Simulation summary

Formula	Symmetry	Theory	Computed band gap [eV]
LaNi2GeSb	No. 129	OFR2	0.00